Crystal	Symmetry	System	Method	Remark	Result
Ga2O3 in its bulk form	C2/m	etch reaction 1/2 Ga2O3(s) + 3 Hhfac(g) → Ga(hfac)3(g) + 1.5 H2O(g)	HSE06-D3(BJ)//r2SCAN+rVV10	only r2SCAN+rVV10 has a lab check's verdict	overall reaction energy, normalized per atom removed -0.19 eV
[Ti(SO3)(OH)2(H2O)2] dissolved in water	-	distorted octahedral, singlet, ligand bound by 2 O; ligand, in any protonation state: sulfite	ωB97M-V/SMD//B3LYP-D4 with no outer waters	-	lowest Wiberg bond order from Ti to the ligand's O 0.52; highest Wiberg bond order from Ti to the ligand's O 0.65; minimum titanium–hydroxide Wiberg bond index 1.05; highest WBI among the Ti–OH bonds 1.06; Ti–Ow Wiberg bond index (min) 0.27; highest Wiberg bond index (WBI) between Ti and a coordinated water molecule 0.33
hexagonal TaSi2	P6222	interstitial F diffusion	r2SCAN+rVV10 on rescaled r2SCAN geometries	not checked against measurements	Em (3D diffusion, without ZPE) 0.60 eV; ZPE-corrected 3D migration barrier (ZPE from r2SCAN) 0.58 eV
InGaZnO4 quenched into the amorphous state at 3 K ps⁻¹	-	Ga atom (bonded to 5 O at 1.86 to 1.98 Å), undefected host, quenched structure no. 3	r2SCAN with semicore states	such values missed their lab check; a learned potential made the glass	NQCC C_Q for Ga-71 19.5 MHz
amorphous indium gallium zinc oxide with an atomic ratio of In:Ga:Zn = 1:3:2	-	O atom (bonded to 2 Ga and 1 Zn; 2.47 Å from the defect) at an O vacancy (charge +2; the missing O was bonded to 1 In and 3 Ga; nearest metals Ga at 2.2 Å, In at 2.3 Å, Ga at 2.5 Å, Ga at 2.6 Å and Ga at 3.0 Å)	LAK on r2SCAN geometries	such values missed their lab check; a learned potential made the glass	NQCC C_Q for ¹⁷O -5.37 MHz
hexagonal BaCuP	P63/mmc	r2SCAN-relaxed structure	PBEsol + Boltzmann transport with a constant mean free path	the same calculation in r2SCAN missed its lab check; the mean Hall coefficient's sign depends on the scattering that is assumed; so anisotropic that a polycrystal's value can lie far from the mean	Hall carrier density at 295 K from the absolute value of the average Hall coefficient 0.551 ×10²² cm⁻³; μH/λ at 295 K (mean free path λ in nm) 1.64 cm² V⁻¹ s⁻¹
polar orthorhombic (Pca21) HfO2 with Mg on 9.38% of the cation sites and compensating vacancies on 4.69% of the O sites	-	stress-free, one quasi-random Hf29Mg3O61 cell	DFT-LDA	not checked against measurements	cell parameter a 5.134 Å; cell length b 4.980 Å; c-axis lattice parameter 5.006 Å
amorphous indium gallium zinc oxide with an atomic ratio of In:Ga:Zn = 3:1:2	-	O atom (neighbours Zn at 1.89 Å (which has 4 O), In at 2.06 Å (5 O), In at 2.14 Å (5 O), In at 2.52 Å (6 O); 3.4 Å from the defect) at an O vacancy (charge 0; the missing O was bonded to 2 In, 1 Ga and 1 Zn; nearest metals In at 1.5 Å, In at 1.7 Å, Ga at 2.3 Å, Zn at 2.9 Å and Ga at 3.4 Å)	HSE06 on r2SCAN geometries	such values missed their lab check; a learned potential made the glass; includes a lasting rearrangement of the glass; the sign means little, as η is near 1	NQCC C_Q for ¹⁷O -2.44 MHz; ηQ 0.94
a-SiC:H (42 at.% H, Si40C44H60)	-	reaction Si-Si + H2 → Si-H + H-Si of one molecule with one Si-Si bond, at a 2.41 Å bond chosen as representative, where the Si under attack is bound to 3 C and 1 Si and the departing Si to 3 C and 1 Si, the latter's back bonds at 100°, 104° and 118° to the bond	PBE0-D3(BJ) on r2SCAN+rVV10 geometries	barely checked against measurements; the glass is a bond-switching model; other bonds change too; probably about 0.2 eV too low, to judge by coupled cluster on molecules; the highest of 4 saddles; the search may have missed a lower form	barrier height ΔE‡ relative to the infinitely separated molecule and glass 4.05 eV
amorphous SiO2 with 4.1 OH per nm²	-	Mo(CO)6 adsorbed on a full inhibitor layer of acetic acid (bound by AcOH + OH* → C2H3O2* + H2O; 3.4 per nm²), less one molecule per cell,, 1.45 nm² cell	transition-state theory on r2SCAN+rVV10	not checked against measurements; one patch of a glass that a learned potential made; the slab has a lower form; with estimated vibrations	Arrhenius activation energy for molecular desorption (250 °C) 0.54 eV; log10 of the pre-exponential for desorption of the adsorbed molecule without reaction, in s⁻¹, at 250 °C 16.4; decadic logarithm of the molecular desorption rate constant in s⁻¹ at 150 °C 10.0; decadic logarithm of the molecular desorption rate constant in s⁻¹ at 250 °C 11.2; decadic logarithm of the molecular desorption rate constant in s⁻¹ at 350 °C 12.1
baddeleyite-type HfO2	-	Ag substituting for Hf, total magnetic moment 1 μB for q = +2 and 0 μB for q = +1, metastable configuration at q = +1	HSE06 + one-dimensional multiphonon theory	the host also self-traps holes; such values missed their lab check badly, and real capture can be far faster	hole capture cross section by direct multiphonon emission at 300 K for the defect in charge state +1 1.2e-20 cm²; hole capture cross section by direct multiphonon emission at 150 K for the defect in charge state +1 8.8e-23 cm²; hole capture cross section by direct multiphonon emission at 450 K for the defect in charge state +1 1.2e-19 cm²; hole capture coefficient Cp at 300 K by direct multiphonon capture, initial charge state +1 8.2e-14 cm³/s; Ea(σp) near 300 K, q = +1 before capture 0.16 eV
dissociative (e,2e) reaction of gas-phase CrS leading to S⁺ and atomic Cr	-	-	B2GP-PLYP-D3(BJ)//ωB97X-D3(BJ)	not checked against measurements	thermodynamic energy threshold E_thr at 0 K 13.22 eV
orthorhombic Ru2Si	Pnma	O substituting for Si	RPBE + defect scattering theory	not checked against measurements	direction-averaged residual resistivity per atomic percent in the dilute limit 28.9 μΩ cm per at.%
pseudomorphic Pb overlayer on single-layer MoS2	-	-	rev-vdW-DF2	the same calculation in r2SCAN+rVV10 missed its lab check on wetting	wetting energy per atom for monolayer 1 (relative to unstrained bulk metal, negative if wetting is favorable) 0.51 eV; layer 2 addition energy per atom, relative to the equilibrium bulk metal 0.16 eV; layer 3 addition energy per atom, relative to the equilibrium bulk metal 0.22 eV; change in surface energy on adding the first monolayer, relative to the bulk metal 0.93 J m-2
amorphous HfO2 film with TiN(001) top and bottom electrodes and 5.2 × 10¹⁴ cm⁻² of extra oxygen	-	Hf atom (bonded to 7 O at 2.07 to 2.48 Å and 1 Cl at 2.76 Å; bonded to the added Cl; 3.4 Å into the amorphous HfO2 from the electrode's outer plane) at Cl on O's site (2.3 Å into the amorphous HfO2 from the electrode's outer plane) in a stack	r2SCAN ΔSCF	atoms' shifts narrowly missed their lab check; one small model of the interface; the stack has a lower, rebuilt form; a final state screened by an electron from the metal, up to 1 eV under the poorly screened one; the shift's zero is unsure by a few tenths of an eV; the frozen core made Hf's shifts 21% too large in test molecules	Hf 4f BE shift (reference: mean peak position in defect-free amorphous HfO2, 3–5.5 Å from the metal) 0.56 eV
Rh_Zr in a-Zr41Si11N48	-	arithmetic mean over sites	r2SCAN meta-GGA	not checked against measurements; a learned potential made the glass; some hops don't start from their lowest state; some hops differ from the host atom's; sites were chosen for an easy hop of the host's atom	E_bind to an adjacent Zr vacancy (> 0 for attraction) -0.51 eV; ΔQ relative to Zr self-diffusion (ΔEm − Eb, vacancy mechanism, Eb > 0 for attraction) -0.39 eV